Calculated properties

Calculations on defect complex of an oxygen vacancy and an added sulfur atom near the a-HfO₂/a-InGaZnO₄ heterointerface (0.8 Å into the amorphous InGaZnO4 from interface 1) with r2SCAN (remark: one site in one model; a metastable level in HSE06; the glass itself may hold the carrier; the passivant doesn't stay bonded at the defect; includes a wider rearrangement of the stack; an unsure charge correction; the same calculation in HSE06 missed its lab check) yield a (+6/+5) charge transition level above the VBM of amorphous InGaZnO₄ of 0.65 eV and a (+5/+4) charge transition level above the VBM of amorphous InGaZnO₄ of 0.79 eV. With HISS, we obtain for V_O+NH near the interface of amorphous SiO₂ on amorphous InGaZnO₄ (1.3 Å into the amorphous InGaZnO4 from interface 1) (remark: one site in one model; a metastable level in HSE06; the passivant doesn't stay bonded at the defect; the defect moves or rebonds away from this site; an unsure charge correction; the same calculation in HSE06 missed its lab check) a (+6/+5) charge transition level above the VBM of amorphous InGaZnO₄ of 1.94 eV. Calculations on N on O's site with added H near the interface of amorphous Al2O3 on amorphous InGaZnO4 (6.5 Å into the amorphous InGaZnO4 from interface 1) with r2SCAN (remark: one site in one model; the glass itself may hold the carrier; the passivant doesn't stay bonded at the defect; includes a wider rearrangement of the stack; an unsure charge correction; its depth differs with its charge; the same calculation in HSE06 missed its lab check) yield a (+6/+3) charge transition level above the VBM of amorphous InGaZnO₄ of 1.08 eV.